Calculated properties

- Ca4FeO5 [I4/m]: MACE-MPA-0 (machine-learned potential) (remark: without LO-TO splitting) maximum zone-center phonon frequency (no LO-TO splitting) 405 cm^-1
- hexagonal Rh1 Ru3 [P-6m2, no. 187], Co replacing Rh (site 2 of 2), 16.7% Co: DFT (r2SCAN) N(E) within ~0.4 eV of EF 0.933 states/eV per atom, near-EF spin polarization 0.32 %, largest local magnetic moment (spin contribution) 1.783 μ_B
- tetragonal As1 Cu1 Pd6 [I4/mmm, no. 139], (100) slab, 4.0 Å film: PET-MAD-S 1.6 (machine-learned potential) γ_surf 1.34 J/m2
- monoclinic As1 S5 Sc3 Y3 [Cm, no. 8]: mBEEF N(E) within ~0.4 eV of EF 0.464 states/eV per atom
- hexagonal Ga6 Rh4 Sr1 [P-6m2, no. 187]: HSE12s N(E) within ~0.4 eV of EF 0.347 states/eV per atom
- trigonal Al3 Au1 Ca3 Ge2 [P31m, no. 157], neutral Ge antisite on the Ca site, 27-atom cell: DFT-PBEsol N(E) within ~0.4 eV of EF 0.226 states/eV per atom
- trigonal Al1 Cu1 Mg3 Pd1 Y3 [P3, no. 143], neutral Al antisite on the Mg site, 27-atom cell, from the pure elements: DFT-PBEsol ΔEf -0.70 eV
- rhombohedral Ba3 Ge2 O9 Si1 [R-3m, no. 166]: rigid-ion Morse (force field) bulk modulus K 134 GPa
- GeAl2O4 [Ama2], Si substituting for Al, 1 in 12: DFT (LDA) theoretical largest Eg near the Fermi energy 3.099 eV, theoretical occupied-unoccupied gap 0.367 eV
- CsBeBr3 [Cmc21], Se substituting for Br (next to 2 Be), 1 in 18: GAM total spin magnetic moment of the cell 0.999 μ_B, largest local magnetic moment (spin contribution) 0.456 μ_B
- cubic Ag1 Au1 Sb1 [F-43m, no. 216], (110) slab, 18.2 Å film: DFT-PBEsol γ_surf 0.61 J/m2
- RuNiCu9Al [P3m1], neutral Cu vacancy (next to 8 Cu), 36-atom cell, from the pure elements: r²SCAN+rVV10 ΔEf 1.13 eV
- CaY2Ag6 [P6/mmm], (10-10) surface, 14.0 Å film: r²SCAN+SOC theoretical band-gap energy 0.00 eV
- rhombohedral N2 Sc1 Zr1 [R-3m, no. 166], (10-10) slab, 9.2 Å film: DFT-PBEsol N(E) within ~0.2 eV of EF 0.425 states/eV per atom
- tetragonal Sc1 Se2 Y1 [P4/mmm, no. 123], Te replacing Se (next to 2 Sc and 4 Y), 1 in 16: AM05 N(E) within ~0.4 eV of EF 0.629 states/eV per atom
- monoclinic O6 Sn1 Ta2 [C2/m, no. 12], (110) slab, 14.1 Å film: DFT-PBEsol electron affinity χ 3.01 eV